Simulation summary

[r2SCAN] CaMo6S8 (R-3): volume = 19 Å³/atom